Q: What does HSE06 on r2SCAN geometries give for an O atom (neighbours Zn at 1.88 Å (which has 4 O), Zn at 1.88 Å (3 O), Zn at 1.88 Å (4 O); 3.33 Å from the defect) at an O vacancy (charge +1; the missing O was bonded to 1 Ga and 3 Zn; nearest metals Zn at 1.6 Å, Zn at 1.7 Å, Zn at 2.4 Å, Ga at 3.1 Å and Ga at 3.3 Å) in amorphous gallium-zinc oxide (1:1 Ga:Zn) (remark: a learned potential made the glass; this form is never the stable one in HSE06)?
A: The integrated s spin density within the atom's PAW sphere is 0.005 electrons and the p-orbital spin population in the atom's PAW sphere is 0.043 electrons.

Q: What does LAK on r2SCAN geometries give for an In atom (neighbours O at 2.04, 2.14, 2.15 and 2.16 Å; nearest metal In at 3.21 Å; 2.18 Å from the defect) at an O vacancy (charge +1; the missing O was bonded to 4 In; nearest metals In at 2.0 Å, In at 2.2 Å, In at 2.3 Å, In at 2.7 Å and In at 3.4 Å) in glassy In2O3 (remark: a learned potential made the glass; it may ionize in a larger cell; this form is never the stable one in HSE06)?
A: The integrated s spin density within the atom's PAW sphere is 0.029 electrons, the p-orbital spin population in the atom's PAW sphere is 0.027 electrons and the local d spin magnetization in the PAW sphere is 0.008 electrons.

Task: estimate the HSE06 on r2SCAN geometries result for an In atom (neighbours O at 2.10, 2.14, 2.17, 2.25, 2.25 and 2.33 Å; nearest metal Ga at 3.07 Å; 4.38 Å from the defect) at an O vacancy (charge +1; the missing O was bonded to 3 In and 1 Zn; nearest metals In at 1.4 Å, In at 2.5 Å, In at 2.6 Å, Zn at 2.6 Å and Zn at 3.6 Å) in amorphous mixed oxide of indium, gallium and zinc in the atomic proportions 2:1:1 (remark: a learned potential made the glass; it may ionize in a larger cell; this form is never the stable one in HSE06).
Answer: integrated s spin density within the atom's PAW sphere 0.007 electrons, p-orbital spin population in the atom's PAW sphere 0.002 electrons and local d spin magnetization in the PAW sphere 0.000 electrons

Task: estimate the r2SCAN meta-GGA result for an O atom (neighbours Ga at 1.86 Å (which has 4 O), Ga at 1.93 Å (5 O), Ga at 2.02 Å (5 O); 2.68 Å from the defect) at an O vacancy holding one H (charge 0; as H on metal; the missing O was bonded to 3 Ga; nearest metals Ga at 1.4 Å, Ga at 1.8 Å, Ga at 2.6 Å, Ga at 3.4 Å and Ga at 3.5 Å) in amorphous Ga2O3 (remark: a learned potential made the glass; this form is never the stable one in HSE06).
Answer: integrated s spin density within the atom's PAW sphere 0.010 electrons and p-orbital spin population in the atom's PAW sphere 0.118 electrons

Task: estimate the r2SCAN meta-GGA result for an In atom (neighbours O at 2.03, 2.07, 2.11 and 2.17 Å; nearest metal Ga at 3.24 Å; 4.17 Å from the defect) at an O vacancy (charge +1; the missing O was bonded to 1 In, 2 Ga and 1 Zn; nearest metals In at 2.0 Å, Ga at 2.0 Å, Zn at 2.5 Å, Ga at 2.5 Å and Ga at 3.5 Å) in amorphous mixed oxide of indium, gallium and zinc in the atomic proportions 3:2:1 (remark: a learned potential made the glass; this form is never the stable one in HSE06).
Answer: integrated s spin density within the atom's PAW sphere -0.001 electrons, p-orbital spin population in the atom's PAW sphere -0.002 electrons and local d spin magnetization in the PAW sphere 0.000 electrons

Task: estimate the HSE06 on r2SCAN geometries result for a Zn atom (neighbours O at 1.91, 1.98, 1.99 and 2.06 Å; nearest metal Ga at 2.85 Å; 4.54 Å from the defect) at an O vacancy (charge +1; the missing O was bonded to 3 In and 1 Ga; nearest metals In at 2.3 Å, Ga at 2.3 Å, In at 2.4 Å, In at 2.5 Å and In at 3.6 Å) in low-density a-InGaZnO4 (ρ = 4.75 g/cm³) (remark: a learned potential made the glass; this form is never the stable one in HSE06).
Answer: integrated s spin density within the atom's PAW sphere 0.002 electrons, p-orbital spin population in the atom's PAW sphere 0.002 electrons and local d spin magnetization in the PAW sphere 0.001 electrons

Q: What does r2SCAN meta-GGA give for an In atom (neighbours O at 2.12, 2.15, 2.17, 2.20 and 2.24 Å; nearest metal Ga at 2.96 Å; 2.19 Å from the defect) at an O vacancy (charge +1; the missing O was bonded to 2 In and 2 Zn; nearest metals Zn at 1.8 Å, Zn at 1.9 Å, In at 2.2 Å, In at 2.6 Å and Ga at 3.3 Å) in amorphous mixed oxide of indium, gallium and zinc in the atomic proportions 2:1:2 (remark: a learned potential made the glass; it may ionize in a larger cell; this form is never the stable one in HSE06)?
A: The integrated s spin density within the atom's PAW sphere is 0.009 electrons, the p-orbital spin population in the atom's PAW sphere is 0.010 electrons and the local d spin magnetization in the PAW sphere is 0.006 electrons.

Task: estimate the HSE06 on r2SCAN geometries result for an O atom (neighbours Zn at 1.93 Å (which has 4 O), Zn at 2.05 Å (4 O), In at 2.07 Å (4 O), Zn at 2.39 Å (5 O); 2.74 Å from the defect) at interstitial H (charge 0; as H on metal; nearest metals In at 2.2 Å, Ga at 2.7 Å, Ga at 2.9 Å, Zn at 3.0 Å and Zn at 3.0 Å) in amorphous mixed oxide of indium, gallium and zinc in the atomic proportions 1:3:2 (remark: a learned potential made the glass; this form is never the stable one in HSE06).
Answer: integrated s spin density within the atom's PAW sphere 0.001 electrons and p-orbital spin population in the atom's PAW sphere 0.062 electrons

Q: What does HSE06 on r2SCAN geometries give for a Ga atom (neighbours O at 1.83, 1.89, 1.89 and 2.06 Å; nearest metal In at 2.96 Å; 1.69 Å from the defect) at an O vacancy (charge +1; the missing O was bonded to 3 In and 1 Ga; nearest metals Ga at 1.7 Å, In at 1.9 Å, In at 2.4 Å, In at 3.2 Å and Ga at 3.4 Å) in amorphous indium-gallium oxide (3:1 In:Ga) (remark: a learned potential made the glass; it may ionize in a larger cell; this form is never the stable one in HSE06)?
A: The integrated s spin density within the atom's PAW sphere is 0.042 electrons, the p-orbital spin population in the atom's PAW sphere is 0.047 electrons and the local d spin magnetization in the PAW sphere is 0.011 electrons.

Task: estimate the r2SCAN meta-GGA result for an H atom (neighbours Zn at 1.85 Å (which has 4 O), Zn at 1.98 Å (4 O), In at 2.35 Å (5 O); nearest O at 2.22 and 2.36 Å) with the most spin in its sphere at interstitial H (charge 0; as H on metal; nearest metals Zn at 1.8 Å, Zn at 2.0 Å, In at 2.3 Å, In at 3.0 Å and Zn at 3.1 Å) in amorphous indium-zinc oxide (1:3 In:Zn) (remark: a learned potential made the glass; the structure isn't a minimum in HSE06; this form is never the stable one in HSE06).
Answer: integrated s spin density within the atom's PAW sphere 0.220 electrons

Q: What does LAK on r2SCAN geometries give for an In atom (neighbours O at 2.11, 2.19, 2.22, 2.23, 2.24 and 2.35 Å; nearest metal Ga at 3.00 Å; 6.24 Å from the defect) at an O vacancy holding one H (charge 0; as H on metal; the missing O was bonded to 3 In and 1 Zn; nearest metals In at 2.0 Å, In at 2.1 Å, Zn at 2.4 Å, Zn at 3.2 Å and Zn at 3.2 Å) in amorphous In-Ga-Zn oxide (In:Ga:Zn = 2:1:3) (remark: a learned potential made the glass; it may ionize in a larger cell; this form is never the stable one in HSE06)?
A: The integrated s spin density within the atom's PAW sphere is 0.002 electrons, the p-orbital spin population in the atom's PAW sphere is -0.001 electrons and the local d spin magnetization in the PAW sphere is 0.000 electrons.

Task: estimate the LAK on r2SCAN geometries result for an In atom (neighbours O at 2.15, 2.17, 2.18, 2.20, 2.22 and 2.25 Å; nearest metal Zn at 2.98 Å; 4.58 Å from the defect) at interstitial H (charge 0; as H on metal; nearest metals Zn at 1.8 Å, Ga at 2.6 Å, Zn at 2.8 Å, In at 2.8 Å and In at 3.1 Å) in amorphous mixed oxide of indium, gallium and zinc in the atomic proportions 4:2:3 (remark: a learned potential made the glass; the structure isn't a minimum in HSE06; this form is never the stable one in HSE06).
Answer: integrated s spin density within the atom's PAW sphere 0.002 electrons, p-orbital spin population in the atom's PAW sphere 0.004 electrons and local d spin magnetization in the PAW sphere 0.002 electrons

Q: What does r2SCAN meta-GGA give for an In atom (neighbours O at 2.06, 2.12, 2.14 and 2.37 Å; nearest metal Zn at 2.80 Å; 1.93 Å from the defect) with the most spin in its sphere at an O vacancy holding one H (charge 0; as H on metal; the missing O was bonded to 2 Ga and 1 Zn; nearest metals In at 1.9 Å, Zn at 2.2 Å, Ga at 2.7 Å, In at 3.0 Å and Ga at 3.1 Å) in amorphous mixed oxide of indium, gallium and zinc in the atomic proportions 1:1:2 (remark: a learned potential made the glass; it may ionize in a larger cell; this form is never the stable one in HSE06)?
A: The integrated s spin density within the atom's PAW sphere is 0.126 electrons, the p-orbital spin population in the atom's PAW sphere is 0.073 electrons and the local d spin magnetization in the PAW sphere is 0.007 electrons.

Q: What does LAK on r2SCAN geometries give for an O atom (neighbours Ga at 1.91 Å (which has 4 O), In at 2.05 Å (4 O), In at 2.19 Å (5 O); 3.4 Å from the defect) at an O vacancy holding one H (charge 0; as H on metal; the missing O was bonded to 3 In and 1 Ga; nearest metals In at 1.6 Å, Ga at 2.2 Å, In at 2.3 Å, In at 3.3 Å and Ga at 3.6 Å) in amorphous In-Ga oxide (In:Ga = 1:1) (remark: a learned potential made the glass; this form is never the stable one in HSE06)?
A: The integrated s spin density within the atom's PAW sphere is 0.005 electrons and the p-orbital spin population in the atom's PAW sphere is 0.064 electrons.

Task: estimate the r2SCAN meta-GGA result for an In atom (neighbours O at 2.05, 2.14, 2.15, 2.15 and 2.31 Å; nearest metal In at 3.20 Å; 2.2 Å from the defect) at an O vacancy (charge +1; the missing O was bonded to 3 In; nearest metals In at 2.0 Å, In at 2.0 Å, In at 2.2 Å, Ga at 3.5 Å and Zn at 3.7 Å) in amorphous mixed oxide of indium, gallium and zinc in the atomic proportions 3:1:2 (remark: a learned potential made the glass; this form is never the stable one in HSE06).
Answer: integrated s spin density within the atom's PAW sphere 0.013 electrons, p-orbital spin population in the atom's PAW sphere 0.010 electrons and local d spin magnetization in the PAW sphere 0.005 electrons

Q: What does r2SCAN meta-GGA give for an O atom (neighbours Ga at 1.81 Å (which has 3 O), Ga at 1.88 Å (4 O), Ga at 1.97 Å (5 O); 1.96 Å from the defect) at an O vacancy holding one H (charge 0; as H on metal; the missing O was bonded to 3 Ga; nearest metals Ga at 1.6 Å, Ga at 1.7 Å, Ga at 1.9 Å, Zn at 3.2 Å and Ga at 3.3 Å) in amorphous gallium-zinc oxide (5:1 Ga:Zn) (remark: a learned potential made the glass; this form is never the stable one in HSE06)?
A: The integrated s spin density within the atom's PAW sphere is 0.005 electrons and the p-orbital spin population in the atom's PAW sphere is 0.080 electrons.

Task: estimate the LAK on r2SCAN geometries result for an In atom (neighbours O at 2.05, 2.09, 2.11, 2.18 and 2.23 Å; nearest metal In at 3.26 Å; 2.74 Å from the defect) at an O vacancy (charge +1; the missing O was bonded to 3 In and 1 Zn; nearest metals In at 1.7 Å, Zn at 2.4 Å, In at 2.7 Å, In at 2.9 Å and In at 2.9 Å) in amorphous indium-zinc oxide (5:1 In:Zn) (remark: a learned potential made the glass; it may ionize in a larger cell; this form is never the stable one in HSE06).
Answer: integrated s spin density within the atom's PAW sphere 0.008 electrons, p-orbital spin population in the atom's PAW sphere 0.004 electrons and local d spin magnetization in the PAW sphere 0.004 electrons

Q: What does r2SCAN meta-GGA give for a Ga atom (neighbours O at 1.84, 1.88, 1.99, 1.99 and 2.05 Å; nearest metal Ga at 2.78 Å; 4.8 Å from the defect) at an O vacancy (charge +1; the missing O was bonded to 3 Ga; nearest metals Ga at 1.8 Å, Ga at 1.8 Å, Ga at 2.0 Å, Ga at 3.3 Å and Ga at 3.5 Å) in amorphous indium-gallium oxide (1:5 In:Ga) (remark: a learned potential made the glass; this form is never the stable one in HSE06)?
A: The integrated s spin density within the atom's PAW sphere is 0.002 electrons, the p-orbital spin population in the atom's PAW sphere is 0.003 electrons and the local d spin magnetization in the PAW sphere is 0.002 electrons.

Q: What does HSE06 on r2SCAN geometries give for an In atom (neighbours O at 2.13, 2.17, 2.18, 2.26, 2.26 and 2.38 Å; nearest metal Ga at 3.31 Å; 4.84 Å from the defect) at an O vacancy holding one H (charge 0; as H on metal; the missing O was bonded to 1 In and 2 Ga; nearest metals Ga at 1.6 Å, Ga at 1.7 Å, In at 2.9 Å, Ga at 3.1 Å and Ga at 3.2 Å) in amorphous indium-gallium oxide (1:2 In:Ga) (remark: a learned potential made the glass; this form is never the stable one in HSE06)?
A: The integrated s spin density within the atom's PAW sphere is 0.003 electrons, the p-orbital spin population in the atom's PAW sphere is 0.002 electrons and the local d spin magnetization in the PAW sphere is 0.001 electrons.

Task: estimate the r2SCAN meta-GGA result for an H atom (neighbours Zn at 1.59 Å (which has 3 O), Zn at 1.72 Å (3 O); nearest O at 2.45 and 2.66 Å) at interstitial H (charge 0; as H on metal; nearest metals Zn at 1.6 Å, Zn at 1.7 Å, Zn at 2.6 Å, Zn at 2.7 Å and Ga at 3.3 Å) in amorphous gallium-zinc oxide (1:5 Ga:Zn) (remark: a learned potential made the glass; the structure isn't a minimum in HSE06; this form is never the stable one in HSE06).
Answer: integrated s spin density within the atom's PAW sphere 0.083 electrons

Q: What does r2SCAN meta-GGA give for an O atom (neighbours Ga at 1.89 Å (which has 4 O), In at 2.16 Å (5 O), In at 2.31 Å (6 O), In at 2.35 Å (6 O); 2.71 Å from the defect) at an O vacancy (charge +1; the missing O was bonded to 1 In and 2 Ga; nearest metals Ga at 2.0 Å, In at 2.1 Å, Ga at 2.6 Å, Ga at 2.9 Å and In at 3.6 Å) in amorphous In-Ga oxide (In:Ga = 2:1) (remark: a learned potential made the glass; the structure isn't a minimum in HSE06; it may ionize in a larger cell; this form is never the stable one in HSE06)?
A: The integrated s spin density within the atom's PAW sphere is 0.005 electrons and the p-orbital spin population in the atom's PAW sphere is 0.026 electrons.

Q: What does r2SCAN meta-GGA give for an In atom (neighbours O at 2.06, 2.12, 2.15, 2.17, 2.17 and 2.27 Å; nearest metal In at 3.11 Å; 3.91 Å from the defect) at an O vacancy (charge +1; the missing O was bonded to 1 In and 3 Zn; nearest metals Zn at 1.8 Å, In at 2.0 Å, Zn at 2.5 Å, Zn at 2.8 Å and Zn at 3.7 Å) in amorphous In-Ga-Zn oxide (In:Ga:Zn = 5:1:6) (remark: a learned potential made the glass; it may ionize in a larger cell; this form is never the stable one in HSE06)?
A: The integrated s spin density within the atom's PAW sphere is 0.001 electrons, the p-orbital spin population in the atom's PAW sphere is 0.001 electrons and the local d spin magnetization in the PAW sphere is 0.001 electrons.

Task: estimate the LAK on r2SCAN geometries result for a Zn atom (neighbours O at 1.95, 1.97, 2.02 and 2.03 Å; H at 1.68 Å; nearest metal Zn at 2.84 Å; 1.68 Å from the defect) at interstitial H (charge 0; as H on metal; nearest metals Zn at 1.7 Å, In at 2.4 Å, Zn at 2.8 Å, In at 2.9 Å and Zn at 3.1 Å) in amorphous indium-zinc oxide (1:2 In:Zn) (remark: a learned potential made the glass; the structure isn't a minimum in HSE06; this form is never the stable one in HSE06).
Answer: integrated s spin density within the atom's PAW sphere -0.016 electrons, p-orbital spin population in the atom's PAW sphere -0.009 electrons and local d spin magnetization in the PAW sphere 0.122 electrons

Task: estimate the HSE06 on r2SCAN geometries result for a Ga atom (neighbours O at 1.81, 1.81 and 1.84 Å; nearest metal In at 3.01 Å; 1.91 Å from the defect) with the most spin in its sphere at an O vacancy (charge +1; the missing O was bonded to 2 In and 2 Ga; nearest metals Ga at 1.9 Å, In at 2.0 Å, In at 2.6 Å, Ga at 2.7 Å and Zn at 3.0 Å) in amorphous mixed oxide of indium, gallium and zinc in the atomic proportions 2:3:1 (remark: a learned potential made the glass; this form is never the stable one in HSE06).
Answer: integrated s spin density within the atom's PAW sphere 0.060 electrons, p-orbital spin population in the atom's PAW sphere 0.088 electrons and local d spin magnetization in the PAW sphere 0.014 electrons